DFT results

r²SCAN run on NbPt3 (I4/mmm) finished: theoretical band gap = 0.00 eV
r²SCAN+U run on Ba₂NiSeO₆ (R-3m) finished: bulk modulus B = 116 GPa
r²SCAN+U run on Co₂MnSiO₆ (Pna2₁) finished: cell volume per atom = 9.9 Å^3/atom
r²SCAN run on NaMoRe₂O₆ (P-1) finished: formation energy = -1.78 eV/atom
r²SCAN run on Zr₂Fe₁₂P₇ (P-6) (remark: the magnetic order is undecided) finished: maximum local moment m_max = 2.36 μ_B, saturation magnetic polarisation J_s = 0.00 T, modulus of the electron spin polarization P(E_F) = 0.00 %, FM stabilisation energy against the most favourable competing order = -64 meV per magnetic atom
r²SCAN run on CaIn2TiO6 (R3) finished: formation energy = -2.56 eV/atom
r²SCAN run on MnCoAl (Cmcm) finished: E(lowest collinear) − E(spin spiral) = 0.0 meV per magnetic atom, magnitude of the spin-spiral wave vector q = 0 ° per nm, canting angle from collinear alignment of the spin spiral's closest spins that rotate relative to each other = 0.00 deg
r²SCAN+U run on NiScRhO₅ (Pbam) finished: mass density = 5.72 g cm⁻³, decomposition energy (negative if stable) = 115 meV atom⁻¹, N(E_F) = 0.16 per eV per atom
r²SCAN run on bcc Fe (Im-3m), (111) surface finished: work function φ = 3.77 eV [experiment: work function = 4.81 eV (bcc, single crystal, (111) face, photoemission)]
r²SCAN run on silver orthovanadate (P2₁2₁2) finished: bulk modulus B = 76 GPa
r²SCAN run on TcAu₂Tl₅ (P-1) finished: magnetic moment per atom = 0.00 μB/atom
r²SCAN run on Ba2SrFeN3 (P21/m) finished: formation energy = -0.66 eV/atom